DFT results

Formula & System & Method & Remark & Desorption energy (E_des) of the etch product [eV] \\
\hline
AlF3 in the amorphous phase & reaction Al(hfac)* + 2 F* → Al vacancy + AlF2(hfac)(g) at a top Al atom (originally bonded to 5 F), A = 1.39 nm² per surface cell & HSE06-D3(BJ)//r2SCAN+rVV10 & not checked against measurements; one site of one small amorphous model & 3.31 \\
fluorine-passivated α-Al2O3(0001) with 15.3 fluorine atoms per nm² & reaction AlH3* → Al vacancy + AlH3(g) at a top Al atom (originally bonded to 3 O and 3 F), A = 1.37 nm² per surface cell & r2SCAN+rVV10 & not checked against measurements & 3.58 \\
β-ZrF4(100) & reaction Zr(Me2amd)2* + 2 F* → Zr vacancy + ZrF2(Me2amd)2(g) (Me2amd = N,N'-dimethylacetamidinate) at a top Zr atom (originally bonded to 6 F), 1.54 nm² cell & r2SCAN+rVV10 & not checked against measurements; a state may be metastable & 4.34 \\
CuCl2(001) facet & reaction Cu(PMe3)2* + 2 Cl* → Cu vacancy + CuCl2(PMe3)2(g) at a top Cu atom (originally bonded to 4 Cl), A = 1.67 nm² per surface cell & HSE06-D3(BJ)//r2SCAN+rVV10 & not checked against measurements; a lower magnetic state may exist; a state may be metastable; a structure isn't fully relaxed; another spin state is close in energy; includes a change of distant moments; its electronic state is in doubt & 2.13 \\
In2O3(111) (bixbyite, Ia-3, fluorinated surface, 3.4 F/nm²) & reaction InBr* + 2 F* → In vacancy + InF2Br(g) at a top In atom (originally bonded to 3 O and 3 F), A = 1.78 nm² per surface cell & rev-vdW-DF2//r2SCAN+rVV10 & not checked against measurements & 5.22 \\
fluorinated m-HfO2(-111), F areal density 18.3 × 10¹⁴ cm⁻² & reaction Hf(CH3COO)* + 3 F* → Hf vacancy + HfF3(CH3COO)(g) at a top Hf atom (originally bonded to already come out onto the surface, 6.3 Å from its site, and has 6 F), reconstructed surface, 1.31 nm² cell & RPBE//r2SCAN+rVV10 & not checked against measurements; a state may be metastable; the surface has many rebuilt forms, and lower ones may exist; the surface is metastable, as it has a lower form & 0.25 \\
AlOF in the amorphous phase & reaction Al(HCOO)3* → Al vacancy + Al(HCOO)3(g) at a top Al atom (originally bonded to 4 F and 2 O), reconstructed surface, 1.39 nm² cell & rev-vdW-DF2//r2SCAN+rVV10 & not checked against measurements; a state may be metastable; one site of one small amorphous model & 4.55 \\
SnF4(001) facet & reaction Sn(acac)4* → Sn vacancy + Sn(acac)4(g) at a top Sn atom (originally bonded to 6 F), A = 1.65 nm² per surface cell & HSE06-D3(BJ)//r2SCAN+rVV10 & not checked against measurements; a state is an ion pair, not a neutral adsorbed molecule; a state may be metastable; crowded by its periodic images & 4.20 \\
MnCl2(10-14) facet & reaction Mn(CH3)* + Cl* → Mn vacancy + MnCl(CH3)(g) at a top Mn atom (originally bonded to 5 Cl), A = 1.58 nm² per surface cell & rev-vdW-DF2//r2SCAN+rVV10 & not checked against measurements & 1.75 \\
CoCl2(10-14) facet & reaction Co(NMe3)* + 2 Cl* → Co vacancy + CoCl2(NMe3)(g) at a top Co atom (originally bonded to 5 Cl), A = 1.49 nm² per surface cell & HSE06-D3(BJ)//r2SCAN+rVV10 & not checked against measurements & 2.78 \\
NiCl2(10-14) slab with one more NiCl2 unit & reaction Ni(TMEDA)* + 2 Cl* → NiCl2(TMEDA)(g) (TMEDA = tetramethylethylenediamine) at the added Ni atom (originally bonded to 4 Cl), A = 1.44 nm² per surface cell & ωB97M-V//r2SCAN+rVV10 & not checked against measurements & 1.57 \\
δ-phase ZnCl2(100) & reaction Zn(NMe3)* + 2 Cl* → Zn vacancy + ZnCl2(NMe3)(g) at a top Zn atom (originally bonded to 4 Cl), A = 1.82 nm² per surface cell & RPBE//r2SCAN+rVV10 & not checked against measurements & 0.59 \\
HfF4 in the amorphous phase & reaction Hf(C2H5)3* + F* → Hf vacancy + HfF(C2H5)3(g) at a top Hf atom (originally bonded to 6 F), A = 1.39 nm² per surface cell & RPBE//r2SCAN+rVV10 & not checked against measurements; one site of one small amorphous model & -0.54 \\
LaF3(0001) & reaction LaH3* → La vacancy + LaH3(g) at a top La atom (originally bonded to 9 F), 1.33 nm² cell & r2SCAN+rVV10 & not checked against measurements & 6.78 \\
(-111)-oriented β-ZrF4 surface & reaction Zr(py)2* + 4 F* → Zr vacancy + ZrF4(py)2(g) (py = pyridine) at a top Zr atom (originally bonded to 6 F), A = 1.80 nm² per surface cell & ωB97M-V//r2SCAN+rVV10 & not checked against measurements; a state may be metastable & 3.00 \\
F-terminated β-Ga2O3(010) (11.6 F/nm²) & reaction Ga(acac)* + 2 F* → Ga vacancy + GaF2(acac)(g) at a top Ga atom (originally bonded to 3 F and 2 O), A = 1.37 nm² per surface cell & r2SCAN+rVV10 & not checked against measurements; the surface is metastable, as it has a lower form & 4.94 \\